First-principles data

| Compound | System | Theory | Remark | Isotropic ¹⁴N hfcc [MHz] | Axial part b of the ¹⁴N hyperfine interaction (A∥ = a_iso + 2b) [MHz] |
|---|---|---|---|---|---|
| aluminium nitride (AlN) | defect pair of a magnesium-on-aluminum substitution and a germanium-on-aluminum substitution, charge +1, spin 1/2, about Cs symmetry, nucleus: N with 3 Al at 1.91 Å and 1 Mg at 2.20 Å, with the most spin | r2SCAN on HSE06 geometries | in a test radical the isotropic part was over 25% off the all-electron value | 29.6 | 25.6 |